First-principles data

Pd at the Σ5 (210)[001] symmetric tilt grain boundary in bcc Mo, one solute atom per 0.89 nm² by GGA-PBEsol (remark: the same calculation in r2SCAN missed its lab check) → minimum segregation energy over all sites, relative to a substitutional site in bulk Mo (negative if bound) -0.99 eV